Calculated properties

clean AlN(10-10), surface N atom (bonded to 3 Al, and to Ti of the adsorbate; level with the adsorbate-free surface's top heavy atom) beside the adsorbed product of the step Ti(NMe2)4 → Ti(NMe2)3* + NMe2*, coverage 1.08 per nm²
functional: r2SCAN+rVV10
remark: the product may have lower forms
shortest N–Al bond length: 1.87 Å
largest bond length d(N–Al): 1.90 Å
N–Ti bond length to the adsorbate: 2.02 Å